1. Nb4Fe2NiPtSn4 in I-4: SCAN0 computed direct gap E<sub>g</sub>,dir 2.239 eV